{"formula": "La2Pr2O4Se3", "sg": "Amm2", "xc": "r2SCAN", "electron effective mass along a [m₀]": 0.10, "conduction-band effective mass along b [m₀]": 1.6, "me* along c [m₀]": 2.7}
{"formula": "monoclinic La2YbRhO6", "sg": "P2_1/c", "xc": "r2SCAN", "VBM offset between the two spin channels [eV]": 0.02, "CBM offset between the two spin channels [eV]": 1.79}
{"formula": "trigonal PmH2Br", "sg": "P-3m1", "xc": "r²SCAN+rVV10", "formation energy from the elements [eV atom⁻¹]": -1.26}
{"formula": "Cs3Na2I3Cl2", "sg": "I4/mmm", "xc": "r²SCAN+rVV10", "ab-plane effective electron mass [m₀]": 0.40, "me* along c [m₀]": 0.33}
{"formula": "cubic ScCu4Sn", "sg": "F-43m", "xc": "r2SCAN", "mean atomic volume [Å³ per atom]": 14.5}
{"formula": "orthorhombic La3Ni4Sn4", "sg": "Immm", "xc": "r2SCAN", "electronic density of states N(EF) with SO coupling [per eV per atom]": 0.76}
{"formula": "triclinic C13H14O3S", "sg": "P-1", "xc": "r²SCAN+rVV10", "energy separation between the two highest valence bands [eV]": 0.06}
{"formula": "orthorhombic zinc metastannate", "sg": "Pnma", "xc": "r2SCAN", "elastic stiffness constant C11 [GPa]": 349, "elastic stiffness constant C12 [GPa]": 129, "elastic stiffness constant C13 [GPa]": 140, "elastic stiffness constant C22 [GPa]": 300, "elastic stiffness constant C23 [GPa]": 122, "elastic stiffness constant C33 [GPa]": 319}
{"formula": "tetragonal Rb2KOBr", "sg": "P4/mmm", "xc": "r²SCAN+rVV10", "average volume of rubidium atoms by Bader partitioning [Å3]": 29.1, "average volume of potassium atoms by Bader partitioning [Å3]": 23.3, "average volume of oxygen atoms by Bader partitioning [Å3]": 20.7, "average volume of bromine atoms by Bader partitioning [Å3]": 50.2}
{"formula": "monoclinic Cu5ZnGe", "sg": "C2/c", "xc": "r2SCAN", "Ge NQCC (absolute value) [MHz]": 56.3, "highest Ge NQR frequency [MHz]": 9.16}
{"formula": "rhombohedral KU2(PO4)3", "sg": "R-3c", "xc": "r²SCAN+U", "3p orbital population per K atom (occupied states)": 6.0, "barycentre of the filled part of the K 3p band referenced to the valence band edge Ev [eV]": -13.29, "6d orbital population per U atom (occupied states)": 1.4, "barycentre of the filled part of the U 6d band referenced to the valence band edge Ev [eV]": -5.64, "5f orbital population per U atom (occupied states)": 2.7, "barycentre of the filled part of the U 5f band referenced to the valence band edge Ev [eV]": -1.08}
{"formula": "tetragonal TiVRh6", "sg": "P4/mmm", "xc": "r2SCAN", "bare Drude plasma energy [eV]": 5.72, "minimum principal-axis bare plasma energy ħω_p,min [eV]": 5.44, "energy of the lowest plasmon mode [eV]": 9.48, "Q_LSP (−ε′/ε″) at 633 nm": 0.15, "total solar absorptance of an opaque surface [%]": 30, "visible light transmittance of a 10 nm film [%]": 7}
{"formula": "BiFe(SeO3)3", "sg": "P212121", "xc": "r²SCAN+U", "6s orbital population per Bi atom (occupied states)": 1.8, "barycentre of the filled part of the Bi 6s band referenced to the valence band edge Ev [eV]": -8.08, "6p orbital population per Bi atom (occupied states)": 1.3, "barycentre of the filled part of the Bi 6p band referenced to the valence band edge Ev [eV]": -3.74, "3d orbital population per Fe atom (occupied states)": 5.6, "barycentre of the filled part of the Fe 3d band referenced to the valence band edge Ev [eV]": -5.68}
{"formula": "triclinic C6H10Cl2N2O", "sg": "P-1", "xc": "r²SCAN+rVV10", "bulk modulus B [GPa]": 18}
{"formula": "rhombohedral Y2CSe", "sg": "R3m", "xc": "r2SCAN", "energy separation between the two highest valence bands [eV]": 0.00}
{"formula": "orthorhombic Cr5Pt3", "sg": "Cmmm", "xc": "r2SCAN", "absorption cross section per particle volume (C_abs/V) for a small sphere immersed in water, 400 to 700 nm [μm²/μm³]": 10, "absorption cross section per particle volume (C_abs/V) for a small sphere immersed in water, 700 to 1350 nm [μm²/μm³]": 4.6}
{"formula": "tetragonal SrPtN", "sg": "P4_2/mmc", "xc": "r2SCAN", "electronic DOS at the Fermi energy [per eV per atom]": 0.29}
{"formula": "Ir2CuGa", "sg": "Fm-3m", "xc": "r2SCAN", "average Bader charge of Ir [e]": -0.61, "average Bader charge of Cu [e]": 0.36, "average Bader charge of Ga [e]": 0.86}
{"formula": "rhombohedral Tl2MgMnO6", "sg": "R3", "xc": "r2SCAN", "valence-band hole effective mass within the ab plane [m₀]": 4.3, "effective mass of holes in the c direction [m₀]": 6.3}
{"formula": "Ag7In", "sg": "Fm-3m", "xc": "r2SCAN", "bulk modulus B [GPa]": 100}
{"formula": "trigonal Li3LaSb2", "sg": "P-3m1", "xc": "r2SCAN", "barycentre of the filled part of the Sb 5p band referenced to the valence band edge Ev [eV]": -1.92}
{"formula": "hexagonal Sc4C2SbSe", "sg": "P-6m2", "xc": "r2SCAN", "average imaginary part of the interband relative permittivity (800–2500 nm)": 14}
{"formula": "tetragonal YRh2B2", "sg": "I4/mmm", "xc": "r2SCAN", "worst-axis resistivity scaling figure of merit ρ0 × λ [×10⁻¹⁶ Ω m²]": 17.5}
{"formula": "Ca5In4Ge", "sg": "P4/mmm", "xc": "r2SCAN", "ε″ (interband, 0.5 eV)": 43, "ε″ (interband, 0.75 eV)": 25, "ε″ (interband, 1 eV)": 18, "ε″ (interband, 1.25 eV)": 16, "ε″ (interband, 1.5 eV)": 17, "ε″ (interband, 2 eV)": 9.3}